1. rhombohedral Li₂NbBiO₆ (lithium niobium bismuth oxide) in R3̄, rhombohedral, titanium on the niobium site (Ti_Nb), 1 in 4: PET-MAD-S 1.6+D3(BJ) (machine-learned potential) substitution energy 1.29 eV
2. orthorhombic MgCuP (magnesium copper phosphide) in Pnma, orthorhombic, cadmium on the copper site (Cd_Cu), 1 in 8: DFT (r2SCAN) substitution energy 2.04 eV
3. RhPtO4 in Cmmm, Bi substituting for Rh, 1 in 4: RPBE (remark: doubtful: it includes the strain energy of another functional's geometry) substitution energy -0.06 eV
4. trigonal MoN (molybdenum nitride) in P31c, trigonal, oxygen on the nitrogen site (O_N) (site 2 of 2), 1 in 16: DFT (PBE) (remark: doubtful: it includes the strain energy of another functional's geometry) substitution energy -0.88 eV
5. cubic TaNbCr₄ intermetallic in F4̄3m, cubic, titanium on the tantalum site (Ti_Ta), 1 in 4: PET-OMAD-S (machine-learned potential) substitution energy -0.04 eV
6. orthorhombic Si₄C₃Ge in Pmm2, orthorhombic, gallium on the silicon site (Ga_Si) (next to 2 C), 1 in 16: DFT (r2SCAN) substitution energy -0.70 eV
7. trigonal InGaN₂ (indium gallium nitride) in P3m1, trigonal, tin on the gallium site (Sn_Ga), 1 in 9: DFT (PBEsol) (remark: doubtful: it includes the strain energy of another functional's geometry) substitution energy 1.43 eV
8. cubic PtAsCu₆ in Fm3̄m, cubic, palladium on the platinum site (Pd_Pt), 1 in 4: PET-OMat-S (machine-learned potential) substitution energy 0.20 eV
9. CuAu-I ordered InGaAs₂ in P4̄m2, tetragonal, magnesium on the indium site (Mg_In), 1 in 8: PET-MAD-S 1.6 (machine-learned potential) substitution energy -0.14 eV
10. HfGeO4 in I41/a, Nb substituting for Hf, 1 in 4: DFT (r2SCAN) substitution energy 3.57 eV
11. tetragonal Cd₂SSe in P4/nmm, tetragonal, chlorine on the sulfur site (Cl_S), 1 in 8: DFT (LDA) (remark: doubtful: it includes the strain energy of another functional's geometry) substitution energy -1.06 eV
12. monoclinic TaNb₃AsP₃ in Cm, monoclinic, germanium on the phosphorus site (Ge_P) (site 3 of 3), 1 in 9: DFT (PBE) substitution energy 1.81 eV